Simulation summary

[harmonic transition-state theory on RPBE//rev-vdW-DF2] COH* dissociation into OH* and C* on the Co/Si-terminated CoSi2(110) surface (remark: the surface itself rearranges): log10 kf(200 °C) in s⁻¹ = -0.9, log10 kf(300 °C) in s⁻¹ = 1.4, log10 kf(400 °C) in s⁻¹ = 3.0, log10 of the reverse rate coefficient in s⁻¹ per surface site at 300 °C, for unit coverages of the reacting species = -4.3
[r²SCAN + Boltzmann transport (3- and 4-phonon and isotope scattering)] cubic diamond (carbon), 300 K, relaxation-time approximation: phonon mean free path at 10% cumulative thermal conductivity = 240 nm, phonon mean free path at 50% cumulative thermal conductivity = 540 nm, phonon mean free path at 90% cumulative thermal conductivity = 14000 nm
[r2SCAN] amorphous CaMgSi2O6 with one added Al atom, charge +1, Fermi level at mid-gap, mean over cells' lowest sites (remark: not checked against measurements; a learned potential made the glass): solution energy referenced to bulk Al = -1.06 eV, E_sol vs. isolated Al atom = -4.65 eV
[r2SCAN] amorphous multicomponent oxide with In, Ga and Zn cations in a mole ratio of 3:1:2, H atom (of a hydroxyl; nearest O at 0.971 and 2.10 Å; its O has Zn at 2.00 Å (which has 4 O), In at 2.21 Å (5 O), In at 2.27 Å (6 O)) at interstitial H (charge +1; as a hydroxyl; nearest metals Zn at 2.2 Å, Ga at 2.5 Å, In at 2.6 Å, In at 2.9 Å and In at 2.9 Å) (remark: such values missed their lab check, which had only other elements; a learned potential made the glass): NQCC C_Q for ²H = 0.279 MHz, EFG asymmetry parameter η = 0.03
[rev-vdW-DF2 on r²SCAN+rVV10 geometries] one Mg atom on free-standing monolayer 1H-WSe2 with one Se vacancy in the upper face (remark: not checked against measurements; the top is a crossing of two electronic states): top-to-bottom penetration barrier (Eb) from the as-landed adsorbed state = 4.49 eV, out-of-plane diffusion barrier across the sheet from the bottom side, from the landing site = 3.61 eV
[B3LYP-D4/C-PCM] intermediate in the aqueous cleavage of the Ge-O bond of GeH(GeH3)2-OH (a cluster model of germanium) by H2O2 (keeping its O-O bond), 3 further explicit waters, etchant at 1 mol/L, associative path; at this point: adduct: Ge-O bond distance (bond to the leaving group) = 2.003 Å
[ωB97X-D3(BJ)] gaseous Sb(SH), name: (sulfanyl)antimony: Sb–S interatomic distance = 2.388 Å
[HSE06] anatase (titanium(IV) oxide), titanium-site antimony (SbTi), in its lowest form at each charge (remark: an unsure charge correction; not checked against measurements): formation energy change ΔE_form at the VBM for defect charge +1 and a +1.5% hydrostatic change in cell volume = -103 meV, ΔE_form (+2% biaxial strain, (001) plane, q = +1, EF at VBM) = -55 meV, ΔEf (q = +1, EF = E_VBM) at +1% strain under uniaxial stress along [100] = -10 meV
[r2SCAN] InAs (F-43m) with C on 6.25% of the As sites (1.1×10²¹ cm⁻³), periodic array of neutral dopants, at the undoped r2SCAN+rVV10 lattice, no spin-orbit coupling (remark: the same calculation in HSE06 missed its lab check): optical effective mass of holes m*_opt = 0.523 mₑ, Drude plasma frequency = 1.71 eV
[PBEsol] single Ir adatom at a B-type step on Ir(111) with W in every other edge site (remark: the same calculation in r2SCAN+rVV10 missed its lab check on barriers; the added element's arrangement is assumed): terrace migration energy for hopping, upper terrace = 0.558 eV, hopping activation energy along the base of the step = 1.213 eV, step-down diffusion barrier via the hopping mechanism, relative to the upper-edge site = 0.349 eV, Ehrlich-Schwoebel (ES) barrier, hopping mechanism, as descent saddle minus terrace saddle = -0.941 eV, step-edge exchange barrier for downward transport, referenced to the adatom at the upper edge = 0.739 eV, EES (exchange), descent saddle relative to terrace saddle = -0.550 eV
[RPBE at r²SCAN's lattice] low quartz (silicon(IV) oxide), carbon–arsenic defect pair (CO–AsSi), charge 0, C1 symmetry, local vibrational mode: the highest of 2, mainly a stretch of O-C (remark: its lab check passed, but had no case like this): ν_harm = 1279 cm-1
[HSE06-D3(BJ)//r²SCAN+rVV10] wurtzite CoO(0001) with 5.7 bridging OH per nm² (a model of cobalt's native oxide), tetraisopropoxohafnium adsorbed, 1.40 nm² cell (remark: not checked against measurements; includes a rearrangement of the surface): adsorption energy for molecular (undissociated) adsorption, negative if favourable = -2.81 eV
[RPBE-D3//r²SCAN+rVV10] CH4 adsorbed on 4H-SiC(0001), with one OH on each top Si atom, coverage 1.02 per nm², intact (remark: not checked against measurements; an idealized termination): adsorption energy, negative when adsorption is favourable = -0.14 eV
[r2SCAN] amorphous InGaZnO4 (a-InGaZnO4), O atom (bonded to 2 In and 1 Ga; 3.34 Å from the defect) at an O vacancy holding one H (charge -1; as H on metal; the missing O was bonded to 3 In and 1 Ga; nearest metals Ga at 2.0 Å, Ga at 2.2 Å, In at 2.3 Å, In at 2.3 Å and In at 2.9 Å) (remark: such values missed their lab check; a learned potential made the glass; metals trap two of the electrons, and in HSE06 such forms are almost never as stable as charge +1; includes a lasting rearrangement of the glass): ¹⁷O QCC (C_Q) = 4.07 MHz, EFG asymmetry parameter η = 0.31
[rev-vdW-DF2] reaction Co(tmeda)Cl2(g) + 6 SiHCl3(g) → CoSi(s) + tmeda(g) + 5 SiCl4(g) + 3 H2(g), tmeda: tetramethylethylenediamine (remark: this method missed its lab check, putting depositions too far uphill): ΔE_elec of reaction = -2.07 eV, ΔG_rxn (200 °C, each gas at 1 bar) = -2.85 eV, ΔG_rxn (300 °C, each gas at 1 bar) = -2.97 eV, ΔG_rxn (400 °C, each gas at 1 bar) = -3.09 eV
[r2SCAN] Co substituting for Al at the (211) twin boundary in θ-CuAl2, 1.36 solute atoms per nm² (remark: may include another fault beside the boundary; the functionals differ on the solute's moment): magnetic moment of the Co solute = 0.90 μB
[rev-vdW-DF2//r²SCAN+rVV10] clean TiN (100) facet, reaction Mo(NtBu)2(NMe2)2 → Mo(NtBu)2(NMe2)* + NMe2* (Mo(NtBu)2(NMe2)2 = bis(tert-butylimido)bis(dimethylamido)molybdenum) at a full inhibitor layer of aniline (bound by aniline → C6H6N* + ½ H2; 4.5 per nm²), less one molecule per cell,, 1.78 nm² cell (remark: not checked against measurements; other bonds change too; the inhibitors move aside, over an unknown barrier): reaction energy from the separated reactants to the adsorbed products = 0.71 eV
[B2GP-PLYP-D3(BJ)//ωB97X-D3(BJ)] gas-phase dissociative electron attachment e⁻ + SiHMe2 → SiMe2 + H⁻ (remark: not checked against measurements): Eth (thermochemical, 0 K) = 2.30 eV
[rev-vdW-DF2] Rh(acac)(CO)2 adsorbed on Rh(111) precovered with 5.1 O per nm², 1.57 nm² cell, acac: acetylacetonate (remark: this method missed its lab check on clean surfaces): surface binding energy of the adsorbate, Eb (negative if bound) = -2.55 eV, change in adsorption energy relative to the clean surface (positive = weaker binding) = 0.72 eV
[PBE0-D3(BJ)] gas-phase reaction GeMe3(NEtMe) → GeMe2(NEtMe) + Me: length of the Ge-C bond to the dissociating ligand before dissociation = 1.957 Å, total Wiberg-Mayer bond index to the leaving ligand = 0.87, reciprocal of the compliance constant of the bond that breaks = 247 N/m, atoms-in-molecules (AIM) charge on the leaving ligand in the reactant = -0.40 e, electronic dissociation energy to unrelaxed fragments = 362 kJ/mol
[harmonic transition-state theory on r²SCAN+rVV10//rev-vdW-DF2] N2H4* + O* -> NH2NH* + OH* on Ru (10-11) (remark: the same calculation in rev-vdW-DF2 missed its lab check on barriers; the barrier may be too low, as DFT didn't follow the whole path): base-10 logarithm of the per-site forward rate constant in s⁻¹ at 200 °C and unit coverages = 7.6, base-10 logarithm of the per-site forward rate constant in s⁻¹ at 300 °C and unit coverages = 8.5, base-10 logarithm of the per-site forward rate constant in s⁻¹ at 400 °C and unit coverages = 9.1, log10 of the reverse rate coefficient in s⁻¹ per surface site at 300 °C, for unit coverages of the reacting species = 5.0
[LAK ΔSCF on r²SCAN geometries] amorphous indium-zinc oxide (1:1 In:Zn), In atom (neighbours O at 2.11, 2.16, 2.26, 2.30 and 2.38 Å; H at 1.86 Å; nearest metal Zn at 3.18 Å; 1.86 Å from the defect) at an O vacancy holding one H (charge +1; as H on metal; the missing O was bonded to 4 In; nearest metals In at 2.1 Å, In at 2.2 Å, In at 2.8 Å, Zn at 3.2 Å and In at 3.2 Å) (remark: not checked against measurements; a learned potential made the glass; includes a lasting rearrangement of the glass; without the cell's charged background, about 0.2 eV higher per unit of positive charge): In 3d core-level binding energy shift relative to the In average in the defect-free film = -0.10 eV
[ωB97M-V/SMD//B3LYP-D4 with no outer waters] [Au(OH)2]⁻ dissolved in water, linear, singlet: intrinsic atomic orbital (IAO) charge of the Au atom = 0.43 e, IAO charge per coordinated OH group (avg.) = -0.71 e, highest IAO charge on any H atom = 0.376 e
[r²SCAN ΔSCF on r²SCAN+rVV10 geometries] a-Si3N4 with 4.3 NH2 sites and 4.3 NH sites per nm² of surface, N atom (bonded to 2 C and Mo, and to Si of the surface) of intact adsorbed Mo(NMe2)4, coverage 0.86 per nm² (remark: its lab check passed, but had no case like this; one small patch, and a learned potential made the glass; the surface is metastable, as it has a lower form; partly dissociated, with a bond stretched by over 18%; a bond of the surface opens): N 1s XPS binding energy referred to the vacuum level of the surface before adsorption and calibrated to a single measured peak = 403.52 eV, nitrogen 1s core-electron binding energy shift (ΔCEBE) from the same level in the substrate = 2.50 eV, initial-state contribution to the N 1s core-level shift relative to the substrate peak = 2.46 eV, ΔBE_final(N 1s) vs. substrate peak = 0.04 eV